Calculated properties

W2ReO9 [Cmmm, orthorhombic]
functional: PET-OMat-S (machine-learned potential)
remark: without LO-TO splitting
highest phonon wavenumber at q = 0 (without LO–TO splitting): 926 1/cm

LiF2H [R-3m], -2% biaxial strain in the (0001) plane
functional: SCAN
ΔE vs. the undeformed cell: 2.918 meV per atom
average of the two in-plane principal stresses (tension taken as positive): -2.168 GPa

chromia (Cr2O3) [R-3c, rhombohedral]
functional: LDA
remark: doubtful
harmonic average of the effective mass of holes over crystal directions: 4.126 m_0

BiSbSeTe2 [R3m, rhombohedral], at 1.5 GPa
functional: HSE06@PBE
remark: doubtful: the gap is so narrow that the bands may be crossed or inverted
calculated E_g^dir: 0.030 eV